DFT results

[DFT (PBEsol)] AgRu3 (space group Pm-3m): E_form = 0.62 eV per atom
[PBE+D3(BJ)] NbWS3Te (space group P3m1): E_form = -0.84 eV per atom
[PW91] Cd2In3ScO8 (space group R-3m) (remark: doubtful: it includes the strain energy of another functional's geometry): E_form = -1.81 eV per atom
[PET-OMAD-S (machine-learned potential)] Na3PAs2I2 (space group Fmm2): E_form = -0.47 eV per atom
[PBE+D3(BJ)] InGaS2, sheet (remark: doubtful: it includes the strain energy of another functional's geometry): E_form = -0.57 eV per atom
[PET-MAD-S 1.6 (machine-learned potential)] Li3WBr6 (space group Fm-3m): E_form = -0.93 eV per atom
[r2SCAN meta-GGA] rhombohedral BiAlO3 (space group R3c): E_form = -2.32 eV per atom
[PET-OMat-S (machine-learned potential)] VNi3Si8 (space group Cmmm): E_form = -0.24 eV per atom